Formula	System	Functional	Remark	Electron affinity [eV]
AsGaP2	two-dimensional (2D) nanosheet, -0.75% uniaxial strain along a shortest lattice vector	GGA-PBEsol	doubtful	5.1
copper difluoride (CuF2)	two-dimensional (2D) nanosheet	GGA-PBE	-	6.8
ordered In0.5Ga0.5Se	two-dimensional (2D) nanosheet, +1.5% biaxial strain in its plane	GGA-PBEsol	doubtful	4.6
O2PbSn	two-dimensional (2D) nanosheet, +0.5% uniaxial strain in its plane, at right angles to a shortest lattice vector	MS2	-	2.2
SSeSn	two-dimensional (2D) nanosheet, +2.4% uniaxial strain along a shortest lattice vector, other dimensions held	PBEsol+SOC	doubtful	5.6
GeSSe	two-dimensional (2D) nanosheet, -1.2% uniaxial strain in its plane, at right angles to a shortest lattice vector	r²SCAN	doubtful	5.6
zinc monoxide (ZnO)	two-dimensional (2D) nanosheet, +0.75% biaxial strain in its plane	PBE+D3	-	3.4
ordered W0.5Mo0.5Te2	two-dimensional (2D) nanosheet	rev-vdW-DF2	-	3.6
tin(II) oxide (SnO)	two-dimensional (2D) nanosheet	LDA	-	2.8
GST-124 (GeSb2Te4)	two-dimensional (2D) nanosheet, -0.5% uniaxial strain in its plane, at right angles to a shortest lattice vector	r²SCAN	doubtful	4.1
In6SSe5	two-dimensional (2D) nanosheet, +1% uniaxial strain along a shortest lattice vector	r2SCAN+D3(BJ)	-	4.3
ordered MoS0.5Se1.5	two-dimensional (2D) nanosheet	GGA-PBE	doubtful	3.7